Calculated properties

According to RPBE on r2SCAN geometries, iridium on the nitrogen site in HfN (No. 225) (remark: not checked against measurements) has an E$_{sol}$(Ir) vs. bulk Ir and N$_{2}$ of 5.74 eV.

According to rev-vdW-DF2//r2SCAN+rVV10, O$_{2}$/hydroxylated m-ZrO$_{2}$(001), bridging OH density 7.5 nm⁻² (adsorbed without dissociation, 0.93/nm²) (remark: not checked against measurements) has an E$_{ads}$ (negative for stable adsorption) of -0.14 eV.

According to LAK on r2SCAN geometries, an O atom (bonded to 3 Ga; 3.42 Å from the defect) at interstitial H (charge -1; as a hydroxyl; nearest metals Ga at 2.4 Å, Ga at 2.4 Å, Ga at 2.5 Å, Ga at 3.0 Å and Ga at 3.2 Å) in Ga$_{2}$O$_{3}$ in the amorphous phase (remark: such values missed their lab check; a learned potential made the glass; metals trap two of the electrons) has an oxygen-17 quadrupolar coupling C_Q of 4.77 MHz.

At the r2SCAN-D4/SMD//B3LYP-D4 level, the aqueous cleavage of the Ge-Ge bond of GeH2-Ge on an edge of a ten-atom cage cut from germanium and capped with H, as on a (100) face (a cluster model of germanium) by F⁻ (3 extra explicit H2O, [etchant] = 1 M, direct route, no adduct) (remark: this method missed its lab check) shows a G(reactant complex) − G(separated reactants) at 25 °C of 29.8 kJ/mol, a relative free energy of intermediate 1 from the separated reactants, bond broken and center carrying a new group, 25 °C of 128.5 kJ/mol, a Gibbs free energy of the second intermediate (bond cleaved, new group on the central atom) relative to the separated reactants at 25 °C of 132.0 kJ/mol, a ΔG(TS3, Ge–F cleavage + H transfer) vs. separated reactants at 25 °C of 142.2 kJ/mol and a relative Gibbs energy of the post-reaction complex (25 °C, separated reactants as zero) of 86.5 kJ/mol.

According to rev-vdW-DF2, one rhodium atom incorporated on the iridium sublattice of IrSi at 0.8 Å below the silicon-terminated (011) face (axes chosen so that b < a < c) has a Δz of Rh from the topmost clean-surface atoms (positive outward) of -0.81 Å, a Rh displacement from the ideal lattice site of 0.03 Å, a minimum Rh–Si interatomic distance of 2.37 Å, a minimum Rh–Ir interatomic distance of 2.80 Å, a net Bader charge of Rh of -0.69 e and a maximum atomic displacement d$_{max}$ in the host of 0.03 Å.

At the binary-encounter-Bethe (BEB) theory on G0W0 levels//ωB97X-D3(BJ) level, gaseous CF2ICF2I (name: tetrafluoro-1,2-diiodoethane) (remark: not checked against measurements) shows a total electron-impact ionization cross section at 12 eV of 0.947 Å², a total electron-impact ionization cross section at 15 eV of 3.08 Å², a total electron-impact ionization cross section at 20 eV of 6.43 Å², a total electron-impact ionization cross section at 30 eV of 11.6 Å², a total electron-impact ionization cross section at 50 eV of 16.0 Å² and a total electron-impact ionization cross section at 70 eV of 17.1 Å².

At the HSE06 on r2SCAN+rVV10 geometries level, polar orthorhombic HfO$_{2}$ (space group Pca2_1) with 6.25% of the cations replaced by Y and 6.25% by Nb (Hf$_{28}$Y$_{2}$Nb$_{2}$O$_{64}$ SQS supercell, one configuration, matched to the polar phase's (001) plane at +2% biaxial strain, own lowest-energy orientation) (remark: not checked against measurements) shows a computed VBM–CBM gap (counting any defect levels) of 4.7 eV.

At the PBEsol ΔSCF on r2SCAN+rVV10 geometries level, an O atom (bonded to H and C; donating an H bond to N) of intact adsorbed HCOOH on bare (0001) face of beta-Si$_{3}$N$_{4}$ (0.67 nm⁻² coverage) (remark: its lab check passed, but had no case like this; the surface is metastable, as it has a lower form; at best metastable, as a reacted form is lower) shows a binding energy E$_{b}$ of the oxygen 1s level with respect to the vacuum level of the surface without adsorbates (calibrated to one measured line) of 537.98 eV.

According to RPBE-D3//r2SCAN+rVV10, AlMeCl2 adsorbed on bare monoclinic HfO2(-111) (coverage 0.76 per nm², intact) (remark: not checked against measurements; counts from the monomer, though the vapour can be largely dimers) has an E$_{ads}$ (negative for stable adsorption) of -2.76 eV.

According to HSE06, rhenium on the zirconium site in ZrHfO$_{4}$ (No. 4) (alloy with ordered site occupancies) has a zero-phonon line for hole capture in charge state 0 of 3.04 eV, a reorganization energy for hole capture by the q = 0 defect of 1.30 eV, a mean phonon energy ħω for hole capture at q = 0 of 65 meV, a Huang–Rhys factor (lower bound) for hole capture in the 0 charge state of 20.0, a classical barrier for nonradiative hole capture in charge state 0 of 0.58 eV and a PL band maximum ħω_max for radiative capture of a VBM hole in charge state 0 of 1.74 eV.

At the HSE06-D3(BJ)//r2SCAN+rVV10 with a ωB97M-V cluster correction level, the etch step (*Ge)SiH3 + H2O(g) → *GeH + SiH3(OH)(g) (H2O breaking the last Si-Ge back bond) on (111)-oriented germanium in which every top surface atom carries one H atom (simulation cell of 1.25 nm²) (remark: r2SCAN+rVV10 missed its lab check on barriers) shows an activation energy from the adsorbed state of 1.31 eV, a ΔE$_{TS}$ vs. isolated reactants of 1.18 eV, an activation energy of the reverse reaction starting from the adsorbed products of 1.78 eV and an overall energy barrier (largest increase from any state to a subsequent one, including desorption) of 1.31 eV.

According to HSE06, an oxygen divacancy (Vac$_{\mathrm{O}}$–Vac$_{\mathrm{O}}$) in ZnGaInO$_{4}$ (No. 10) (Ga and Zn ordered in rows, charge +1, spin 1/2, on the O site with 3 In and 1 Zn at a mean 2.12 Å and the O site with 3 In and 1 Zn at a mean 2.12 Å, about C2h symmetry, nucleus: In with 5 O at 2.12 to 2.20 Å, with the most spin, mean of 2 alike) (remark: this charge is never the stable one) has an e²Qq/h of ¹¹⁵In of 153 MHz, an electric field gradient asymmetry parameter of 0.20, a ∫(ρ↑ − ρ↓) dV over the atom's Voronoi cell of 0.137 electrons, a s contribution to the site's PAW-sphere spin magnetisation of 0.040 electrons, a site-projected net spin of p character (PAW sphere) of 0.025 electrons and an integrated d spin density inside the atomic PAW sphere of 0.007 electrons.

At the optB88-vdW//rev-vdW-DF2 level, SiH$_{3}$CH$_{3}$(ads) → CH$_{3}$(ads) + SiH$_{3}$(ads) on Si-terminated MoSi$_{2}$(112) (tetragonal phase) precovered with 6.5×10¹⁴ Br atoms/cm² (in-plane cell area 1.24 nm²) (remark: the same calculation in rev-vdW-DF2 missed its lab check on clean surfaces' barriers; the surface itself rearranges; the layer has a lower arrangement that the search missed; the layer rearranges into a higher form than its reference, and a lower one may exist) shows a transition-state energy relative to the adsorbed reactant of 2.48 eV.

At the PBEsol on HSE06 geometries level, Cd on Al's site in wurtzite AlN (P63mc) (charge +1, spin 1, about C1 symmetry, nucleus: Al with 4 N at 1.87 to 1.89 Å, 1.89 Å from the atom with the most spin, the higher in isotropic coupling's size of 2 such) shows an e²qQ/h of ²⁷Al of 3.47 MHz and a ∫(ρ↑ − ρ↓) dV over the atom's Voronoi cell of 0.003 electrons.

At the ωB97M-V//ωB97X-D3(BJ) level, the gas-phase ion-pair formation e⁻ + Cr(CO)4(CNMe) → Cr(CO)3(CNMe)⁻ + CO⁺ + e⁻ (CNMe: methyl isocyanide) (remark: not checked against measurements) shows a thermochemical threshold at 0 K of 14.65 eV.

At the HSE06 on r2SCAN geometries level, InSb (F-43m) with Si on 6.25% of the In sites (9.0×10²⁰ cm⁻³) (periodic array of neutral dopants, at the undoped r2SCAN+rVV10 lattice, no spin-orbit coupling) (remark: this method missed its lab check) shows a computed dopant-induced band-gap change ΔE$_{g}$ between host-derived band edges of -0.204 eV.